DFT results

Compound; Symmetry; System; Method; Remark; E_vac − E_CBM [eV]
indium(I) iodide (InI); -; (010) surface slab, ~12 Å thick, outermost In replaced by Na; PBE; -; 2.8
TiGeO4; Pmn21; (100) facet, 7.3-Å-thick slab; PBE; -; 4.4
rock-salt MgSe; Fm-3m; (001) surface, 8.2 Å film; rSCAN; -; 3.2
cesium strontium bromide (CsSrBr3); Pnma; (100) facet, 12.6-Å-thick slab; HSE06@PBE; -; 2.2
CaSrPBr; P4/mmm; (110) facet, 12.3-Å-thick slab; PBE; -; 2.2
tin germanide (SnGe); Imm2; (010) facet, H-capped slab of thickness 13.1 Å; PBEsol; -; 4.1
magnesium zinc oxide (MgZn2O3); C2; (100) facet, 9.7-Å-thick slab; PBEsol; -; 3.9
mercury zinc sulfide (HgZnS2); P3m1; (11-20) facet, 3.9-Å-thick slab; LDA; -; 3.5
GeSi5; I-4m2; (100) facet, H-capped slab of thickness 3.9 Å; r2SCAN; -; 2.9
MoTeSe; -; freestanding sheet; SCAN; doubtful; 4.0
BAl2As2Sb; Imm2; (100) surface, 5.8 Å film; PBE+D3(BJ); -; 5.0
β-Ge3N4; P63/m; (0001) surface, 7.7 Å film; PBE+D3(BJ); -; 5.1